Simulation summary

[r2SCAN+rVV10] Ba2Pt (space group P-3m1): V/N = 44.6 Å³/atom
[DFT-r2SCAN] LiCa2CuP2 (space group Pnma): V/N = 18.8 Å³/atom
[r2SCAN+rVV10] dihafnium sulfide (space group P63/mmc): V/N = 19.2 Å³/atom
[r2SCAN+rVV10] LiPbInSe3 (space group Cmcm): V/N = 23.2 Å³/atom